DFT results

Ni4Cu3 [I4/mmm] by EAM (force field) => volume 11.4 Å³ per atom
RbLiH2Br2Cl2 [C2], uniaxially strained by +1.2% along [010] by DFT-r2SCAN => volume 25.6 Å³ per atom